DFT results

Within DFT-r2SCAN, Mn2AlN4 (Fd-3m) is found to have a net magnetic moment of 0.71 μB per atom.

Within a fit to the RPA's screening (on r2SCAN's bands), perovskite NaMgH3 is found to have an inverse range of the screening of 1.15 Å⁻¹.